DFT results

Measurements on CoSi2 (Fm-3m) find a Young's modulus of 160 GPa. According to DFT (r2SCAN), CaF2-type cobalt disilicide has a shear modulus of 79.3 GPa and a Young's modulus of 210 GPa.
According to r²SCAN+rVV10, monoclinic TlHo2(AsO4)3 (space group C2/c, monoclinic) has a shear modulus of 70 GPa and a Young's modulus of 183 GPa.
At the DFT (r2SCAN) level, triclinic AgMgGe22O46 (space group P-1, triclinic) shows a shear modulus of 119 GPa and a Young's modulus of 301 GPa.
According to DFT (r2SCAN), tetragonal PaPt8 (space group I4/mmm, tetragonal) has a shear modulus of 54 GPa and a Young's modulus of 151 GPa.
According to DFT (r2SCAN), tetragonal Hg8Ir8O27 (space group P-4m2, tetragonal) has a shear modulus of 84 GPa and a Young's modulus of 219 GPa.
According to DFT (r2SCAN), rhombohedral Rb3YIrO6 (space group R-3c, rhombohedral) has a shear modulus of 28 GPa and a Young's modulus of 72 GPa.
At the DFT (r2SCAN) level, CsTlZnB2O5 (space group P1) shows a shear modulus of 9 GPa and a Young's modulus of 25 GPa.
At the DFT (r2SCAN) level, monoclinic Y3C2 (space group C2/m, monoclinic) shows a shear modulus of 53 GPa and a Young's modulus of 129 GPa.
According to DFT (r2SCAN), cubic Y2NH3 (space group Pn-3m, cubic) has a shear modulus of 68 GPa and a Young's modulus of 167 GPa.
According to DFT (r2SCAN), orthorhombic MgTi4C2N3 (space group Immm, orthorhombic) has a shear modulus of 204 GPa and a Young's modulus of 483 GPa.
At the DFT (r2SCAN) level, tetragonal Nb10ZnAl4 (space group I4/m, tetragonal) shows a shear modulus of 62 GPa and a Young's modulus of 164 GPa.
At the DFT (r2SCAN) level, Na2Ta3B8 (space group R-3m) shows a shear modulus of 61 GPa and a Young's modulus of 158 GPa.
At the DFT (r2SCAN) level, TiFeCoSi (space group R-3m) shows a shear modulus of 132 GPa and a Young's modulus of 327 GPa.
According to DFT (r2SCAN), hexagonal radium oxide (space group P63/mmc, hexagonal) has a shear modulus of 11 GPa and a Young's modulus of 32 GPa.
According to DFT (r2SCAN), tetragonal Ca5Pd2Ga (space group I4/mcm, tetragonal) has a shear modulus of 20 GPa and a Young's modulus of 51 GPa.
At the DFT (r2SCAN) level, hexagonal Al3BC (space group P63/mmc, hexagonal) shows a shear modulus of 141 GPa and a Young's modulus of 324 GPa.